DFT results

rev-vdW-DF2 gives the formation of Al(CH$_{3}$CH(CH$_{2}$)CH$_{3}$)2Cl* and Cu* from Al(CH$_{3}$CH(CH$_{2}$)CH$_{3}$)2* and CuCl* on the Al-terminated (001) facet of θ-phase CuAl$_{2}$ (remark: the saddle has no imaginary mode on a rigid slab; the surface itself rearranges) a Cu–Cl distance in the transition state, breaking bond of 2.84 Å, a length of the forming Al-Cl bond in the transition state of 3.58 Å and a zero-point energy contribution to the forward activation barrier of 0.01 eV.
rev-vdW-DF2 predicts that the reaction CuCl* + SiH3* → Cu* + SiH3Cl* on Cu(111) (remark: the saddle is only one stage's, and another may be higher; DFT didn't follow the whole path) has a Cu–Cl distance in the transition state, breaking bond of 3.88 Å, a length of the forming Cl-Si bond in the transition state of 2.11 Å, an absolute value of the transition-state imaginary frequency, frozen slab of 32 cm⁻¹, a net adsorbate charge at the transition state from Bader analysis of -0.13 e and a zero-point energy contribution to the forward activation barrier of 0.00 eV.